DFT results

| Crystal | Case | Theory | Remark | Result |
|---|---|---|---|---|
| CH3 adsorbed on Al-terminated θ-CuAl2(001) precovered with 8.2 N per nm² | 1.46 nm² cell | RPBE//rev-vdW-DF2 | the same calculation in rev-vdW-DF2 missed its lab check on clean surfaces; the surface itself rearranges; the search may have missed a lower arrangement of the layer; may include a further rebuilding of the surface | adsorption energy (negative values indicate binding) -1.86 eV; coverage-induced change in adsorption energy from the clean surface (positive if weaker) 0.09 eV |
| N-precovered (7.3 atoms/nm²) Si termination of tetragonal MoSi<sub>2</sub>(112) with one Cl adatom added | 1.24 nm² cell | optB88-vdW//rev-vdW-DF2 | the same calculation in rev-vdW-DF2 missed its lab check on clean surfaces; the surface itself rearranges; the layer has a lower arrangement that the search missed; may include a further rebuilding of the surface | adsorption energy (negative values indicate binding) -3.77 eV; coverage-induced change in adsorption energy from the clean surface (positive if weaker) -0.01 eV |
| AlMe3 adsorbed on hydroxylated α-Al2O3(1-102), with 4.1 terminal OH and 4.1 bridging OH per nm² | coverage 0.82 per nm², intact | RPBE-D3//r2SCAN+rVV10 | not checked against measurements; counts from the monomer, though the vapour can be largely dimers; at best metastable, as a reacted form is lower in r2SCAN+rVV10 | E<sub>ads</sub> (negative for stable adsorption) -1.58 eV |
| NH<sub>3</sub> on clean anatase TiO<sub>2</sub>(101) | coverage 0.86 per nm², intact | RPBE-D3//r2SCAN+rVV10 | - | E<sub>ads</sub> (negative for stable adsorption) -1.13 eV |
| SiMe3(OMe) adsorbed on amorphous SiO2 with 4.1 F per nm² | coverage 0.69 per nm², intact | rev-vdW-DF2//r2SCAN+rVV10 | not checked against measurements; one small patch, and a learned potential made the glass; the surface is metastable, as it has a lower form | E<sub>ads</sub> (negative for stable adsorption) -0.58 eV |
| HfCl4 adsorbed on Si(100)-(2×1), with one Cl on each dimer atom | coverage 0.85 per nm², intact | r2SCAN+rVV10 | not checked against measurements | E<sub>ads</sub> (negative for stable adsorption) -0.34 eV |
| CHF<sub>3</sub> adsorbate on a fluorinated wurtzite-type ZnO(10-10) slab, 11.9 F atoms/nm² | coverage 0.75 per nm², intact | rev-vdW-DF2//r2SCAN+rVV10 | not checked against measurements; the surface is metastable, as it has a lower form | E<sub>ads</sub> (negative for stable adsorption) -0.24 eV |
| AsH<sub>3</sub>/Ge(100)-(2×1)-Cl (one Cl bonded to each dimer atom) | coverage 0.78 per nm², intact | RPBE-D3//r2SCAN+rVV10 | not checked against measurements | E<sub>ads</sub> (negative for stable adsorption) -0.15 eV |